Computed values

Al₂InPAs₂ [I4̄m2], 1 GPa by DFT (r2SCAN) (remark: without LO-TO splitting) -> highest optical phonon frequency at Γ 411 1/cm
CsOsF₆ (cesium osmium fluoride) [R3̄m] by DFT-PBEsol (remark: without LO-TO splitting) -> highest optical phonon frequency at Γ 664 1/cm